First-principles data

DFT (r2SCAN) predicts that an O atom (bonded to 2 In and 1 Ga; to 3 In and 1 Ga without the defect; 3.04 Å from the defect) at an O vacancy (charge 0; the missing O was bonded to 2 In, 1 Ga and 1 Zn; nearest metals Ga at 2.0 Å, Zn at 2.5 Å, In at 2.6 Å, In at 2.9 Å and Zn at 3.3 Å) in low-density amorphous InGaZnO4 (4.75 g/cm³) (remark: such values missed their lab check; a learned potential made the glass) has a quadrupole coupling C_Q of ¹⁷O of 5.40 MHz and a field-gradient asymmetry η of 0.30.